Simulation summary

[r2SCAN+rVV10 with HSE06 band edges] ML BiOI supported on NbS2 (remark: this method failed a lab check: a barrier's change between two contacts, against spectra): electron barrier = 1.33 eV, hole barrier = 0.728 eV
[r2SCAN+rVV10 with HSE06 band edges] ML WSe2 supported on VN(100) (remark: this method failed a lab check: a barrier's change between two contacts, against spectra): electron barrier = 0.437 eV, hole barrier = 1.31 eV
[r2SCAN+rVV10 with HSE06 band edges] NiSb(0001) deposited on trigonal La2O3(0001) (remark: this method failed a lab check: a barrier's change between two metals on one substrate): electron barrier = 1.70 eV, hole barrier = 3.57 eV
[r2SCAN+rVV10 with HSE06 band edges] Co2FeAl(110) deposited on SnO2(100) (remark: this method failed a lab check: a barrier's change between two metals on one substrate): electron barrier = -0.354 eV, hole barrier = 3.21 eV